DFT results

Compound	System	Functional	Remark	Reaction energy with each species adsorbed separately [eV]
the reaction CH3OH* → CH3* + OH* on Rh(111) precovered with 2.5 Me-amd per nm²	1.57 nm² cell, Me-amd: N,N'-dimethylacetamidinate	optB88-vdW//rev-vdW-DF2	not checked against measurements	0.02
the reaction CCHCHCHCHC* → CCHCHCHCC* + H* on Ir(111) precovered with 3.9 N per nm²	1.03 nm² cell	optB88-vdW//rev-vdW-DF2	not checked against measurements; the layer rearranges into a higher form than its reference, and a lower one may exist	0.34
reaction cyclo[C(CH2CH3)CH2CH2CH2CH2]* → cyclo[C(CH2CH3)CH2CH2CH2CH]* + H* on Al-terminated Ni2Al3(10-11)	-	optB88-vdW//rev-vdW-DF2	not checked against measurements	-0.42
reaction Al(N(CH3)2)2(dmap)* → Al(N(CH3)2)2* + dmap* on Al/Cu-terminated η2-CuAl(001) (axes b < c < a)	dmap: 1-dimethylamino-2-propoxide	r²SCAN+rVV10//rev-vdW-DF2	this method puts whole depositions too far uphill	0.31